DFT results

ωB97M-V//ωB97X-D3(BJ) predicts that gaseous ZnCl2(OH2) (name: aquadichlorozinc) has a Cl 3p share of the orbital emptied by vertical ionization of 97 % and a root-mean-square radius of the orbital emptied by vertical ionization of 2.3 Å. ωB97M-V//ωB97X-D3(BJ) predicts that gaseous SiHCl3 (name: trichlorosilane (TCS)) has a vertical ionization energy of 11.85 eV, an adiabatic ionization energy of 11.30 eV and an adiabatic electron affinity of 0.42 eV. r2SCAN gives SrHg [Pm-3m] (cell and coordinates from the r²SCAN meta-GGA) a product ρλ of resistivity and mean free path (constant mean free path) of 13.6 ×10⁻¹⁶ Ω m². RPBE ΔSCF on r²SCAN+rVV10 geometries gives a C atom (in C4H4S; bonded to H and 2 C, and to Co of the surface; C-C 1.43 to 1.45 Å, C-surface Co 2.30 Å) of reacted thiophene (rearranged) on uncovered (0001) face of cobalt (surface coverage 1.19 nm⁻²) (remark: its lab check passed, but had no case like this; other products may be lower) a core-level C 1s binding energy (from the Fermi level, calibrated to one measured line) of 284.54 eV.